Calculated properties

A copper interstitial in behierite (TaBO₄) was studied in the study of a defect (r²SCAN, against HSE06's band edges), where its defect formation energy (DFE) with EF at the center of the band gap, under defect-favoring growth conditions equals 3.69 eV and its interstitial incorporation energy of copper from its elemental phase, with the Fermi level at the centre of the band gap equals 3.69 eV.